SrRh4Sb2 in P42/mnm by DFT (r2SCAN) → Sr 4d PDOS at EF (states/eV/Sr atom) 0.24, Rh 4d PDOS at EF (states/eV/Rh atom) 0.88, Sb 5s PDOS at EF (states/eV/Sb atom) 0.048, Sb 5p PDOS at EF (states/eV/Sb atom) 0.24